{"compound": "crystalline Ag on amorphous ZrO2, with 7 O/nm² at the interface", "method": "r2SCAN with HSE06 band edges", "remark": "a learned potential made the glass; doubtful", "p-type Schottky barrier [eV]": 1.487}
{"compound": "SrxCa1−xSnO3 (x = 0.5)/SrZrxTi1−xO3 (x = 0.75) heterostructure, pseudomorphic on Sr0.5Ca0.5SnO3(001)", "method": "a dielectric-dependent hybrid with spin–orbit coupling", "remark": "this method failed a lab check: barrier for electrons", "ΔEc (SrZr0.75Ti0.25O3 relative to Sr0.5Ca0.5SnO3) [eV]": 0.582}
{"compound": "Re(0001) on GaPO4(01−12) (berlinite structure)", "method": "r2SCAN+rVV10", "vertical distance across the interface [angstrom]": 1.78}
{"compound": "CoNb on amorphous ZrO2", "method": "r2SCAN with HSE06 band edges", "remark": "a learned potential made the glass; doubtful", "p-type Schottky barrier [eV]": 3.948}
{"compound": "orthorhombic NiGe(011) on a hexagonal LaCu2(10-11) substrate", "method": "r2SCAN+rVV10", "W_sep [J/m²]": 2.89, "minimum distance across the interface d_min [angstrom]": 2.38, "ΔΦ (NiGe relative to LaCu2) [eV]": 1.71}
{"compound": "tetragonal Cu2WS4(001) on a rock-salt TbN(100) substrate", "method": "r2SCAN+rVV10", "W_sep [J/m²]": 0.50, "minimum distance across the interface d_min [angstrom]": 3.08, "interface dipole [eV]": 0.84}
{"compound": "cubic CeO2(111) on a hexagonal Li3P(0001) substrate", "method": "r2SCAN+rVV10", "W_sep [J/m²]": 0.83, "minimum distance across the interface d_min [angstrom]": 1.90, "interface dipole [eV]": 1.50}
{"compound": "BaZrxTi1−xO3 (x = 0.5)/PbSnO3 heterostructure, pseudomorphic on PbSnO3(001)", "method": "a dielectric-dependent hybrid with spin–orbit coupling", "ΔEv (BaZr0.5Ti0.5O3 relative to PbSnO3) [eV]": -0.536, "calculated band gap of BaZr0.5Ti0.5O3 [eV]": 4.097, "calculated band gap of PbSnO3 [eV]": 3.003}
{"compound": "film of hexagonal CdS(10-10) on cubic CdSe(100)", "method": "r2SCAN+rVV10 with HSE06 band edges", "ΔEv (CdS relative to CdSe) [eV]": -0.58, "ΔEc (CdS relative to CdSe) [eV]": 0.22}
{"compound": "Ni(111) bonded to baryte-structured BaSO4(001)", "method": "r2SCAN+rVV10 with HSE06 band edges", "n-type Schottky barrier [eV]": 3.99}
{"compound": "Mg0.125Cd0.1875Zn0.6875O/CdxZn1−xO (x = 0.1875) heterostructure, pseudomorphic on Cd0.1875Zn0.8125O(0001)", "method": "HSE06 with spin–orbit coupling", "ΔEc (Cd0.1875Zn0.8125O relative to Mg0.125Cd0.1875Zn0.6875O) [eV]": -0.178, "calculated band gap of Mg0.125Cd0.1875Zn0.6875O [eV]": 2.283, "calculated band gap of Cd0.1875Zn0.8125O [eV]": 1.956}
{"compound": "Pb(111) bonded to M′-fergusonite-structured YTaO4(010)", "method": "r2SCAN+rVV10", "remark": "this method failed a lab check: a work of adhesion's change between two substrates", "W_sep [J/m²]": 0.37, "work of adhesion Wad (at most 2γ_metal) [J/m²]": 0.37, "contact angle (CA) [deg]": 102}
{"compound": "Si(111)/Pt interface", "method": "r²SCAN", "areal energy density of the interface [J/m²]": -3.44}
{"compound": "Cu(001) bonded to Si-terminated FeSi-structured CoSi(111)", "method": "r2SCAN+rVV10", "W_sep [J/m²]": 3.34, "work of adhesion Wad (at most 2γ_metal) [J/m²]": 3.34, "contact angle (CA) [deg]": 49, "vertical distance across the interface [angstrom]": 0.98}
{"compound": "a-SiO2/largely crystalline HfO2 with a mixed AlO_x–CaO_x layer (75% Al, 25% Ca)", "method": "r2SCAN with HSE06's opening", "remark": "a learned potential made the glass", "calculated slab band-gap energy [eV]": 5.014}
{"compound": "F-43m YPtSb(110) on Pnma GeSe(100)", "method": "r2SCAN+rVV10", "W_sep [J/m²]": 0.96, "minimum distance across the interface d_min [angstrom]": 2.46, "interface dipole [eV]": -0.37}
{"compound": "4H-SiC(000-1)/ScNiSi interface", "method": "r2SCAN with HSE06 band edges", "remark": "this method failed its lab check", "n-type Schottky barrier [eV]": 1.37, "p-type Schottky barrier [eV]": 1.77}
{"compound": "tetragonal ZrO2(100) (distorted by relaxation) on a fcc Ag(110) substrate", "method": "r2SCAN+rVV10", "remark": "this method missed its lab check", "film ε∞,zz (z along the surface normal)": 5.26}
{"compound": "film of InSe(0001) [P63/mmc] on tetragonal Y2Ge2O7(100)", "method": "r2SCAN+rVV10 with HSE06 band edges", "ΔEv (InSe relative to Y2Ge2O7) [eV]": 3.64, "ΔEc (InSe relative to Y2Ge2O7) [eV]": -1.07}
{"compound": "CdxMg1−xSe (x = 0.3125)/HgxZn1−xSe (x = 0.6875) heterostructure, pseudomorphic on ZnTe(001)", "method": "HSE06 with spin–orbit coupling", "ΔEc (Hg0.6875Zn0.3125Se relative to Cd0.3125Mg0.6875Se) [eV]": -1.465, "ΔEv (Cd0.3125Mg0.6875Se relative to Hg0.6875Zn0.3125Se) [eV]": -0.840, "calculated band gap of Cd0.3125Mg0.6875Se [eV]": 2.624, "calculated band gap of Hg0.6875Zn0.3125Se [eV]": 0.320}
{"compound": "P6422 TaSi2(10-10) on P-3m1 Ce2N2Se(01-11)", "method": "r2SCAN+rVV10", "remark": "this method failed a lab check: work of separation", "W_sep [J/m²]": 2.14}
{"compound": "amorphous Dy0.7Ga0.3O0.91N0.39/GaN", "method": "r2SCAN with hybrid band edges", "remark": "a learned potential made the glass; 4f levels left out", "valence-band offset ΔEv (hole barrier) [eV]": -0.306}
{"compound": "ZnO(10-10)/Nb3Pt interface", "method": "r2SCAN with HSE06 band edges", "remark": "this method failed its lab check", "n-type Schottky barrier [eV]": -0.04, "p-type Schottky barrier [eV]": 2.54}
{"compound": "4H-SiC(000-1)/TiAl interface", "method": "r2SCAN with HSE06 band edges", "remark": "this method failed its lab check", "n-type Schottky barrier [eV]": 0.69, "p-type Schottky barrier [eV]": 2.44}
{"compound": "Pt3Sn(111) bonded to rutile-structured ZnF2(110)", "method": "r2SCAN+rVV10", "remark": "this method failed a lab check: a work of adhesion's change between two substrates", "W_sep [J/m²]": 0.58, "work of adhesion Wad (at most 2γ_metal) [J/m²]": 0.58, "contact angle (CA) [deg]": 131}
{"compound": "tetragonal AgInS2(110) on a tetragonal ZnSnAs2(110) substrate", "method": "r2SCAN+rVV10", "W_sep [J/m²]": 1.34, "closest atomic contact across the interface [angstrom]": 2.40, "interface dipole [eV]": 0.32}
{"compound": "Bi2Se3 monolayer contacted by Mo(100)", "method": "r2SCAN+rVV10 with HSE06 band edges", "remark": "the sheet didn't stay whole; this method failed a lab check: a barrier's change between two contacts, against spectra", "p-type Schottky barrier [eV]": 1.392}
{"compound": "cubic TmMg(110) on an orthorhombic AgCuS(110) substrate", "method": "r2SCAN+rVV10", "remark": "this method failed a lab check: work of separation", "W_sep [J/m²]": 2.38}
{"compound": "substitutional Si on the Ge site at the GeO2/Ge(001) interface", "system": "1.55·10¹⁴ at./cm²", "method": "r²SCAN", "remark": "an idealized interface; this method failed its lab check", "energy change on moving the impurity from bulk germanium to the interface [eV]": -3.83, "upward shift of the GeO2 band edges relative to germanium caused by the dopant [eV]": -0.02}
{"compound": "Cu(001) bonded to Ti-terminated 211 MAX-structured Ti2AlC(0001)", "method": "r2SCAN+rVV10", "vertical distance across the interface [angstrom]": 2.13}
{"compound": "amorphous GeZnO3 on 4H-SiC", "method": "r²SCAN", "remark": "a learned potential made the glass", "mass density of the insulator [g/cm3]": 4.438, "high-frequency dielectric constant of the insulator": 3.136}
{"compound": "InAs0.1875P0.8125/InP on InP(001)", "method": "HSE06 with spin–orbit coupling", "ΔEc (InP relative to InAs0.1875P0.8125) [eV]": 0.087, "ΔEv (InAs0.1875P0.8125 relative to InP) [eV]": 0.131, "calculated band gap of InAs0.1875P0.8125 [eV]": 1.166, "calculated band gap of InP [eV]": 1.384}